Heusler ScNi<sub>2</sub>Sn by PBEsol with spin–orbit coupling => plasma energy 3.9 eV, root mean square Fermi speed 0.37 ×10⁶ m/s, states of both spins at Fermi level 0.63 per eV per atom, electron phonon coupling lambda 0.49, transport electron phonon coupling 0.59, phonon energy below which half of the transport coupling lies 11 meV
As3Se2 in R-3m by r2SCAN => plasma energy (a) 3.4 eV, plasma energy (c) 2.5 eV